HgZn4SeTe4 (space group R3m)
functional: hybrid DFT (HSE06)
computed VBM–CBM gap: 0.81 eV